When multilayer MoS2 with 4 layers in AbA/BcB/CaC/BcB registry (stacking sequence read from the bottom up, capital letters denote anions) is calculated with rev-vdW-DF2 (remark: not checked against measurements), the valence band maximum relative to the vacuum above is -5.520 eV and the conduction band minimum relative to the vacuum above is -4.540 eV.